- Mg2VI6 (P-31m), sheet, 1 layer: r2SCAN+D3(BJ) cleavage energy E$_{cl}$ 0.20 J/m2
- Ta$_{5}$Te$_{2}$ (I4/mmm, #139), 2D slab, 1 monolayer: r2SCAN+D3(BJ)-ATM cleavage energy E$_{cl}$ 0.46 J/m2
- YHBrI (P6$_{3}$mc, #186), 2D slab, 3L: r2SCAN+D3(BJ) cleavage energy E$_{cl}$ 0.25 J/m2
- Zr3S2Se4 (C2/m), sheet, 2 layers: SevenNet-0+D3(BJ) (machine-learned potential) cleavage energy E$_{cl}$ 0.44 J/m2